Crystal  Space group  Functional  Result
LaNiRh  Imma  r2SCAN  stiffness coefficient c44 37.0 GPa; stiffness coefficient c55 43.5 GPa; stiffness coefficient c66 23.4 GPa
TaRuGa  P-62m  r2SCAN  stiffness coefficient c11 362 GPa; stiffness coefficient c12 205 GPa; stiffness coefficient c13 145 GPa; stiffness coefficient c33 314 GPa; stiffness coefficient c44 86.0 GPa